Li2CdSnTe4 (I-42m, #121) | PET-OMat-S (machine-learned potential) | C44 9.93 GPa | Poisson's ratio νH in the Hill approximation 0.350 | aggregate compressional wave velocity VP 2.776 km/s | S-wave velocity of the polycrystalline material 1.332 km/s | θD from elastic constants 138.0 K